Simulation summary

We ran rVV10 on a neutral Sb monovacancy (V_Sb) (site 3 of 4) in Sb8Se3 [C2/m] (44-atom simulation cell) and found that its D(E) averaged from about 0.4 eV below to about 0.4 eV above EF is 0.280 states/eV per atom.
When Ti2PdNi2 [P4/mbm] is calculated with EAM (force field), the min. optical phonon freq. at Γ (imag. as negative) is -25.86 cm^-1.
We ran HSE06 hybrid DFT on a neutral P vacancy in GaB4P4Sb [I-4] (30-atom cell, from the pure elements) (remark: doubtful: it includes the strain energy of another functional's geometry) and found that its formation energy is 4.92 eV.
We ran GGA-PBEsol on a (001)-oriented surface of MoAl4 [I4/m] (film 10.5 angstroms in thickness) and found that its D(E) averaged from about 0.2 eV below to about 0.2 eV above EF is 0.496 states/eV per atom.
We ran GGA-PBEsol on HfZr2TiO8 [Imm2] and found that its static dielectric constant κ is 62.6.
When TiAl3N4 [I4/mmm] is calculated with HSE06 hybrid DFT, the calculated band-gap energy is 0.00 eV.
When a neutral In vacancy (next to 3 Gd and 6 Mg) in MgGdIn [P-62m] (27-atom cell) is calculated with GGA-PBEsol (remark: doubtful: the average over energy may be far from the value at the Fermi level itself, and can even change the other way), the D(E) averaged from about 0.4 eV below to about 0.4 eV above EF is 1.429 states/eV per atom and the spin polarization ratio near the Fermi energy is -63.27 %.
We ran SOGGA on a (100)-oriented surface of BeZnGe2As4 [I-4] (film 8.3 angstroms in thickness) and found that its E_vac − E_VBM is 4.87 eV.